MnCo2In in Fm-3m, on the lattice of MnCo2Al by r²SCAN → mean NN distance 2.451 angstrom, average distance from the In site to its 8 nearest neighbors 2.451 angstrom
Zr₃Ni₄Si₃Ge in Imm2, No. 44, (001) plane strained biaxially by -3% by v2-sregTM → electronic DOS in a window of about ±0.4 eV centered on the Fermi energy 0.398 states/eV per atom
Ni₂CuIn₄ in R3̄m, No. 166, cell parameters taken from Ni₂CuSn₄ by PBEsol → bulk elastic modulus 92 GPa
Ba₂SrSn₂O₇ in I4/mmm, No. 139, at a pressure of 5 GPa by HSE06 → computed Eg 4.13 eV
HfZr₃P₄ in P3̄m1, No. 164, ordering with P3̄m1 symmetry, 20% of pairs unlike by vdW-DF-C09 → electronic DOS in a window of about ±0.4 eV centered on the Fermi energy 0.305 states/eV per atom
Y₂Ru₂O₇ in Fd3̄m, No. 227, (001) biaxial strain, ε∥ = -3%, ε⊥ = 0 by PBEsol (remark: doubtful) → total energy per atom referenced to zero strain 34.39 meV per atom, average in-plane stress (tensile positive) -16.34 GPa
Ba₂HfO₄ in I4/mmm, No. 139, at a pressure of 15 GPa by HSE06 (remark: doubtful: two programs disagree under PBEsol) → computed Eg 4.78 eV
MgHgSe₂ in I4̄2d, No. 122 by SCAN (remark: doubtful: it includes the strain energy of another functional's geometry) → formation energy per atom -0.80 eV per atom